DFT results

| compound | space group | system | theory | remark | result |
|---|---|---|---|---|---|
| tetragonal Ru2Al3 | I4/mmm, no. 139 | at stoichiometry | PBEsol + transition-state theory with r2SCAN vibrations | the same calculation in r2SCAN missed its lab check on diffusion in compounds; uses lower magnetic states in which it wasn't relaxed; a lower path may exist | Arrhenius activation energy at 300 °C of the net-transport (not tracer) diffusivity of Al (in the basal plane) 3.05 eV; log10 of the net-transport (not tracer) diffusivity of Al in cm²/s at 100 °C (in the basal plane) -42.6; log10 of the net-transport (not tracer) diffusivity of Al in cm²/s at 300 °C (in the basal plane) -28.2; log10 of the net-transport (not tracer) diffusivity of Al in cm²/s at 400 °C (in the basal plane) -24.3 |
| AlH2* dissociation to AlH* + H* at the (111) surface of platinum | - | - | harmonic transition-state theory on rev-vdW-DF2 | this method missed its lab check on barriers; a bond is so stretched that an adsorbate may be little more than its pieces | log10 of the forward rate constant in s⁻¹ (200 °C) 12.6; log10 of the forward rate constant in s⁻¹ (300 °C) 12.7; log10 of the forward rate constant in s⁻¹ (400 °C) 12.7 |
| CHCC adsorbed on Al/Co-terminated CoAl(110) | - | - | r2SCAN+rVV10//rev-vdW-DF2 | the same calculation in rev-vdW-DF2 missed its lab check; the slab's lower magnetic state isn't used | formation energy (against CH4(g) and H2(g)) 4.70 eV |
| CH3NC* dissociation to CH2NC* + H* at the (110) surface of tungsten | - | - | RPBE//rev-vdW-DF2 | - | activation barrier from the adsorbed reactant 0.99 eV |
| a-InGaZnO4 obtained at a quenching rate of 3 K ps⁻¹ | - | O atom (bonded to 1 In, 1 Ga and 1 Zn; 2.94 Å from the defect) at an O vacancy (charge 0; the missing O was bonded to 2 Ga and 1 Zn; nearest metals Zn at 1.4 Å, Ga at 1.6 Å, Ga at 2.6 Å, Ga at 3.2 Å and Zn at 3.5 Å) | r²SCAN | not checked against measurements; a learned potential made the glass; with the core hole its sign may differ | initial-state O 1s binding-energy shift (relative to its element's mean in the defect-free film) -0.41 eV; initial-state O 1s binding-energy shift (relative to the same atom without the defect) -0.08 eV |
| O interstitial in amorphous In-Ga-Zn-O (In:Ga:Zn = 1:3:6) | - | at a site where it rests at charge 0 as a peroxide ion, with O bonded to Zn at 2.04 Å, In at 2.27 Å, Zn at 2.34 Å, and O bonded to Zn at 1.99 Å, Zn at 2.12 Å, Fermi level at the conduction band minimum, against ½O2 | HSE | a learned potential made the glass; not checked against measurements, and a related check on crystals missed; a single hole may be bound too weakly; one site in one model | formation energy (charge -1) 0.13 eV |
| cubic Sc2O3 | - | scandium–oxygen divacancy (V_Sc–V_O), -1 charge state, on the scandium site with 6 oxygen neighbors between 2.08 and 2.16 Å | r²SCAN | - | Bader charge of O (mean over 2 atoms 2.3 Å from the defect's centre) -1.33 e; Bader charge of Sc (one atom 2.7 Å from the defect's centre) 2.01 e; Bader charge of O (one atom 2.8 Å from the defect's centre) -1.31 e; Bader charge of O (one atom 2.9 Å from the defect's centre) -1.30 e; Bader charge of Sc (mean over 2 atoms 3.1 Å from the defect's centre) 2.03 e; Bader charge of O (one atom 3.2 Å from the defect's centre) -1.41 e |
| hexagonal La7Pt3 | P63mc, no. 186 | r2SCAN-relaxed structure | GGA-PBEsol | - | product ρλ of resistivity and mean free path (constant mean free path, along a) 40.5 ×10⁻¹⁶ Ω m²; product ρλ of resistivity and mean free path (constant mean free path, along c) 25.5 ×10⁻¹⁶ Ω m²; product ρλ of resistivity and mean free path (constant mean free path, from the conductivity's mean over directions) 33.9 ×10⁻¹⁶ Ω m² |